First-principles data

Within HSE03, In₂NSb [#115] is found to have a calculated electronic band gap of 0.0 eV.
Within r²SCAN, LiScCo4Se8 [F-43m] is found to have a bulk modulus K of 78 GPa.